Computed values

## Sn2ZrS3Te3 (P3m1)
rev-vdW-DF2 results
energy of formation: -0.60 eV per atom